First-principles data

When the complex formed by a carbon-for-phosphorus substitution and a tin-for-indium substitution in InP (charge 0, C3v symmetry, local vibrational mode: the 2nd highest of 2, 2-fold degenerate) is calculated with PBEsol at r2SCAN's lattice, the harmonic frequency calculated in the 64-atom host supercell with one k-point is 491 cm-1.
We ran B3LYP-D4/C-PCM on the second intermediate in the aqueous cleavage of the Si-O bond of SiF2-O in the ring SiF2O(SiH2O) (a cluster model of strained SiO2) by H3PO4 (3 further explicit waters, etchant at 1 mol/L, associative path; at this point: adduct) and found that its internuclear distance of the scissile Si–O bond to the leaving group is 1.692 Å.
We ran harmonic transition-state theory on rev-vdW-DF2 on the Langmuir–Hinshelwood step WBr5* + Si* → WBr4* + SiBr* on Si-precovered (14.5 Si per nm²), Si-terminated tetragonal WSi2(112) (1.24 nm² cell) (remark: this method missed its lab check on clean surfaces' barriers; it may split as it lands; the surface itself rearranges; the search may have missed a lower arrangement of the layer; only an estimate, as no saddle converged; may be too fast, as any rise to the separated fragments isn't counted) and found that its log10 of the forward rate constant in site⁻¹ s⁻¹ at 200 °C and unit coverages is -3.3, its log10 of the forward rate constant in site⁻¹ s⁻¹ at 300 °C and unit coverages is -0.5 and its log10 of the forward rate constant in site⁻¹ s⁻¹ at 400 °C and unit coverages is 1.5.
When interstitial F (2.4 Å into the orthorhombic Hf0.5Zr0.5O2 from the electrode's outer plane that the polarization points towards; nearest its centre are F at 0.0 Å, Hf at 2.1 Å and Hf at 2.1 Å) in a stack of o-phase Hf0.5Zr0.5O2 MIM stack (TiN(111) electrodes, O excess of 5.6 atoms nm⁻²) is calculated with PBEsol on r2SCAN geometries (remark: atoms' shifts narrowly missed their lab check; one small model of the interface; the oxide has a head-to-head domain wall), the defect-induced Hf 4f core-level binding energy shift (initial-state approximation, single atom at 2.1 Å from the defect centre, lower-valued of 2 groups there) is -0.20 eV, the initial-state Hf 4f core-level shift (CLS) in binding energy due to the defect for a single atom at 2.1 Å from its centre (higher in value of 2 inequivalent sites there) is -0.02 eV, the initial-state O 1s BE with the defect minus that without it, for one atom 2.2 Å from the defect center is -0.64 eV, the initial-state O 1s BE with the defect minus that without it, for one atom 2.3 Å from the defect center is -0.53 eV, the defect-induced O 1s core-level binding energy shift (initial-state approximation, single atom at 2.4 Å from the defect centre, lower-valued of 2 groups there) is -0.20 eV and the defect-induced O 1s XPS binding energy shift in the initial-state approximation, averaged over the 2 atoms forming the higher-valued of 2 sets located 2.4 Å from the center of the defect is -0.07 eV.
When an interstitial rhenium atom in TaN (space group P-6m2, hexagonal) is calculated with optB86b-vdW on r2SCAN geometries (remark: not checked against measurements), the E_sol(Re) vs. bulk Re is 13.54 eV.
When the reaction Al(C2H5)2* + F* → Al vacancy + AlF(C2H5)2(g) at a top Al atom (originally bonded to 5 F) on α-AlF3(11-20) slab (1.39 nm² cell) is calculated with rev-vdW-DF2//r2SCAN+rVV10 (remark: not checked against measurements; a state may be metastable), the E_des of the etch product is 2.29 eV.
When 4-atom Nb cluster on the clean buckled-dimer Ge(100)-p(2×2) surface (lowest form found, unreacted with the surface) is calculated with rev-vdW-DF2 (remark: the same calculation in r2SCAN+rVV10 missed its lab check; an atom lies within the surface; rests on an intact structure that is metastable against reacting with the surface; the flat form isn't level), the splitting energy into 2-atom + 2-atom adsorbed clusters is 2.27 eV.
When the recoil ejection of MoCl from the surface of initially bare Mo(100), then modified (added Cl: 7.6 per nm²) (kick along the outward normal to the group MoCl as a whole with ligands that it shared with its neighbours, which has 9 Mo-Mo, 1 Mo-Cl and 1 Cl-Mo bonds to the surface and whose Mo lies 2.03 Å below the highest atom, 0.79 nm² cell at 0 K) is calculated with r²SCAN, the mean length of its Mo-Mo bonds to the surface before the kick is 2.96 Å, the Mo–Cl bond length to the surface before the recoil is 2.67 Å, the Cl–Mo bond length to the surface before the recoil is 2.46 Å, the r(Mo–Cl) within the group, before the kick is 2.46 Å, the initial net Bader charge of the group is -0.14 e and the atoms-in-molecules (AIM) charge on the kicked Mo before the impulse is 0.39 e.
When an O atom (neighbours Ga at 1.87 Å (which has 4 O), In at 2.18 Å (6 O), In at 2.28 Å (6 O), In at 2.31 Å (6 O)) in amorphous In-Ga-Zn oxide (In:Ga:Zn = 3:2:1) (defect-free, quenched sample 5) is calculated with r2SCAN ΔSCF (remark: not checked against measurements; a learned potential made the glass), the O 1s BE shift vs. mean O BE of the defect-free film is 0.06 eV.
When *Hf(NH3)F3 → *Hf(NH2)F3 + *H on the Hf/N-terminated HfN(100) facet is calculated with harmonic transition-state theory on optB88-vdW//rev-vdW-DF2 (remark: the same calculation in rev-vdW-DF2 missed its lab check on barriers; the barrier may be too low, as DFT didn't follow the whole path), the 200 °C forward rate constant, log10(k/s⁻¹) is 12.3, the 300 °C forward rate constant, log10(k/s⁻¹) is 12.3, the 400 °C forward rate constant, log10(k/s⁻¹) is 12.3 and the base-10 logarithm of the per-site reverse rate constant in s⁻¹ at 300 °C and unit coverages is -1.9.
We ran r2SCAN+rVV10//rev-vdW-DF2 on *SiClI → *SiI + *Cl on the Co/Si-terminated CoSi2(110) facet (remark: not checked against measurements) and found that its reaction energy with each species adsorbed separately is -0.49 eV.
We ran RPBE//rev-vdW-DF2 on CH3 adsorbed on Ru(0001) precovered with 11.8 O per nm² (1.02 nm² cell) (remark: the same calculation in rev-vdW-DF2 missed its lab check on clean surfaces) and found that its chemisorption or physisorption energy (negative if bound) is -0.94 eV and its weakening of adsorption relative to the clean surface (positive if weaker) is 0.85 eV.